| Compound | Space group | System | Theory | Result | expt. |
|---|---|---|---|---|---|
| trigonal diyttrium carbide | P-3m1 | - | MS-B86bl | calculated band gap 0.00 eV | Y2C (R-3m): band gap 0 eV (metallic, no gap) |
| trigonal Nb2W2CN3 | P3m1 | - | DFT-r2SCAN | lattice parameter a 2.923 Å; length of lattice vector c 22.88 Å | - |
| (100)-oriented orthorhombic ordered CdSe0.5Te0.5 surface | Pmn21 | 6.7 Å thin film | HSE06@PBE | calculated band gap 2.17 eV | - |
| hexagonal Ti3Ir2NiGa3 | P-62m | - | DFT-r2SCAN | formation energy per atom -0.81 eV atom⁻¹ | - |